1. Rb2SmTbO4 (P2/m): DFT (r2SCAN) electron density-of-states effective mass 0.70 m0, conduction band effective density of states Nc at room temperature 1.5e+19 per cm³, energy separation to the next conduction band 0.09 eV, valence-band hole effective mass 2.4 m0, valence-band density-of-states effective mass 6.8 m0, effective density of states at the valence band edge at room temperature 4.5e+20 per cm³
2. Na2BiSnBr8 (P2/m): r2SCAN+rVV10 electron density-of-states effective mass 5.4 m0, conduction band effective density of states Nc at room temperature 3.2e+20 per cm³, separation between the lowest conduction band and the next one of the same spin 1.51 eV, valence-band hole effective mass 2.8 m0, valence-band density-of-states effective mass 4.6 m0, effective density of states at the valence band edge at room temperature 2.5e+20 per cm³
3. ReBr2Cl2 (C2/m): r2SCAN+rVV10 electron density-of-states effective mass 3.2 m0, conduction band effective density of states Nc at room temperature 1.4e+20 per cm³, separation between the lowest conduction band and the next one of the same spin 0.07 eV, valence-band hole effective mass 3.1 m0, valence-band density-of-states effective mass 3.3 m0, effective density of states at the valence band edge at room temperature 1.5e+20 per cm³
4. InSb2O4Cl (P4/mmm): DFT (r2SCAN) electron density-of-states effective mass 0.29 m0, conduction band effective density of states Nc at room temperature 3.9e+18 per cm³, energy separation to the next conduction band 1.69 eV, valence-band hole effective mass 0.80 m0, valence-band density-of-states effective mass 1.4 m0, effective density of states at the valence band edge at room temperature 4e+19 per cm³